Computed values

When PbSi3CGe3 in P3m1 is calculated with GFN1-xTB (tight binding), the lowest optical phonon at the zone centre (negative if imaginary) is 42.35 cm⁻¹.
When Ti4CrAlN2 in P-6m2 is calculated with MACE-MPA-0 (machine-learned potential), the lowest optical phonon at the zone centre (negative if imaginary) is 85.24 cm⁻¹.